Simulation summary

formula, symmetry, theory, remark, result, experimental value
rocksalt strontium telluride, -, the RPA on formation and cohesion (on r2SCAN's orbitals), -, formation energy in the random phase approximation -2.02 eV/atom; atomisation energy per atom within the random phase approximation (RPA) 3.90 eV/atom, cohesive energy = 660 kJ/mol (heats of formation)
SiS2-type beryllium chloride, -, the RPA on formation and cohesion (on r2SCAN's orbitals), -, formation energy in the random phase approximation -1.67 eV/atom; atomisation energy per atom within the random phase approximation (RPA) 3.51 eV/atom, "formation enthalpy = -117.1 kcal/mol (α', direct combustion of elements); BeCl2 (phase not stated): cohesive energy = 3.66 eV per atom (heats of formation)"
Ca₂NI, R3̄m, the RPA on formation and cohesion (on r2SCAN's orbitals), -, formation energy in the random phase approximation -1.32 eV/atom; atomisation energy per atom within the random phase approximation (RPA) 3.59 eV/atom, -
LaMgGaTe₄, I4̄, the RPA on formation and cohesion (on r2SCAN's orbitals), -, formation energy in the random phase approximation -1.02 eV/atom, -
Y3ScP4, C2/m, the RPA on formation and cohesion (on r2SCAN's orbitals), -, formation energy in the random phase approximation -1.78 eV/atom; atomisation energy per atom within the random phase approximation (RPA) 5.55 eV/atom, -
YCu₄In, P6₃mc, the RPA on formation and cohesion (on r2SCAN's orbitals), from fcc In, formation energy in the random phase approximation -0.31 eV/atom, -
ScZrPt₆, R3̄m, the RPA on formation and cohesion (on r2SCAN's orbitals), from hcp Zr, formation energy in the random phase approximation -1.12 eV/atom, -
β-KrF2, P42/mnm, the RPA on formation and cohesion (on r2SCAN's orbitals), -, formation energy in the random phase approximation 0.06 eV/atom; atomisation energy per atom within the random phase approximation (RPA) 0.42 eV/atom, KrF2 (solid): formation enthalpy = 20 kJ/mol (298 K)
α-magnesium sulfate, -, the RPA on formation and cohesion (on r2SCAN's orbitals), -, formation energy in the random phase approximation -2.13 eV/atom; atomisation energy per atom within the random phase approximation (RPA) 4.45 eV/atom, formation enthalpy = -1284.9 kJ/mol (298 K); MgSO4 (phase not stated): cohesive energy = 4.668 eV per atom (from formation enthalpy)
ZrTiO4, P2/c, the RPA on formation and cohesion (on r2SCAN's orbitals), from hcp Zr and hcp Ti, formation energy in the random phase approximation -3.45 eV/atom, ZrTiO4 (Pbcn): formation enthalpy = -2024.1 kJ/mol (298 K)
BaBe₂N₂, I4/mcm, the RPA on formation and cohesion (on r2SCAN's orbitals), -, formation energy in the random phase approximation -1.13 eV/atom; atomisation energy per atom within the random phase approximation (RPA) 4.67 eV/atom, -
Sr₄HfTiO₈, Pbam, the RPA on formation and cohesion (on r2SCAN's orbitals), from hcp Ti, formation energy in the random phase approximation -3.30 eV/atom, -
Sr₂LaTaO₆, P2₁, the RPA on formation and cohesion (on r2SCAN's orbitals), -, formation energy in the random phase approximation -3.35 eV/atom, -
TaRu, P2/m, the RPA on formation and cohesion (on r2SCAN's orbitals), -, formation energy in the random phase approximation -0.38 eV/atom; atomisation energy per atom within the random phase approximation (RPA) 7.71 eV/atom, -
Th₂Se₃ (thorium sesquiselenide), P4̄m2, the RPA on formation and cohesion (on r2SCAN's orbitals), -, formation energy in the random phase approximation -1.71 eV/atom, "Th2Se3 (Pnma): formation enthalpy = -936 kJ/mol (298 K, static bomb calorimetry)"
MgB₂C₂, Pbcn, the RPA on formation and cohesion (on r2SCAN's orbitals), -, formation energy in the random phase approximation -0.23 eV/atom; atomisation energy per atom within the random phase approximation (RPA) 5.58 eV/atom, -
YZrNi₂Si₂, P6̄m2, the RPA on formation and cohesion (on r2SCAN's orbitals), from hcp Zr, formation energy in the random phase approximation -0.83 eV/atom, -
Zr₄PtSi₄, C2/m, the RPA on formation and cohesion (on r2SCAN's orbitals), from hcp Zr, formation energy in the random phase approximation -1.00 eV/atom, -
La₃SnTe₂, P3̄m1, the RPA on formation and cohesion (on r2SCAN's orbitals), from white Sn, formation energy in the random phase approximation -1.45 eV/atom, -
MgAs₂O₆, P3̄1m, the RPA on formation and cohesion (on r2SCAN's orbitals), -, formation energy in the random phase approximation -1.90 eV/atom; atomisation energy per atom within the random phase approximation (RPA) 4.32 eV/atom, -
Ca₃AsP, R3c, the RPA on formation and cohesion (on r2SCAN's orbitals), from grey As, formation energy in the random phase approximation -1.22 eV/atom, -
HfIrSi, Pnma, the RPA on formation and cohesion (on r2SCAN's orbitals), -, formation energy in the random phase approximation -1.05 eV/atom; atomisation energy per atom within the random phase approximation (RPA) 7.07 eV/atom, -
W₂Ge, P4/nmm, the RPA on formation and cohesion (on r2SCAN's orbitals), -, formation energy in the random phase approximation 0.06 eV/atom; atomisation energy per atom within the random phase approximation (RPA) 6.85 eV/atom, -
Y₂Ti₂O₇ (yttrium dititanate), C2/m, the RPA on formation and cohesion (on r2SCAN's orbitals), from hcp Ti, formation energy in the random phase approximation -3.54 eV/atom, Y2Ti2O7 (Fd-3m): formation enthalpy = -3874 kJ/mol (298 K)
SrCuF₆, P1̄, the RPA on formation and cohesion (on r2SCAN's orbitals), -, formation energy in the random phase approximation -2.21 eV/atom; atomisation energy per atom within the random phase approximation (RPA) 3.35 eV/atom, -
MgMoO₄ (magnesium molybdate), F4̄3m, the RPA on formation and cohesion (on r2SCAN's orbitals), -, formation energy in the random phase approximation -2.28 eV/atom; atomisation energy per atom within the random phase approximation (RPA) 5.21 eV/atom, MgMoO4 (C2/m): formation enthalpy = -329.9 kcal/mol (298 K)
corundum (alumina), -, the RPA on formation and cohesion (on r2SCAN's orbitals), -, formation energy in the random phase approximation -3.41 eV/atom; atomisation energy per atom within the random phase approximation (RPA) 6.17 eV/atom, "formation enthalpy = -1675.7 kJ/mol, or -3.4735 eV/atom (corundum, single crystal, 298.15 K, combustion calorimetry), cohesive energy = 6.342 eV per atom (hexagonal, 0 K)"
cubic K2SiH6, Fm-3m, the RPA on formation and cohesion (on r2SCAN's orbitals), -, formation energy in the random phase approximation -0.23 eV/atom, -
CsAlCl₃, R3̄m, the RPA on formation and cohesion (on r2SCAN's orbitals), -, formation energy in the random phase approximation -1.95 eV/atom, -
half-Heusler TiIrSb, F-43m, the RPA on formation and cohesion (on r2SCAN's orbitals), from hcp Ti, formation energy in the random phase approximation -0.85 eV/atom, -
LaY2AlO6, Cmc21, the RPA on formation and cohesion (on r2SCAN's orbitals), -, formation energy in the random phase approximation -3.72 eV/atom, -
SnTeS₄, P2/m, the RPA on formation and cohesion (on r2SCAN's orbitals), from white Sn, formation energy in the random phase approximation -0.18 eV/atom, -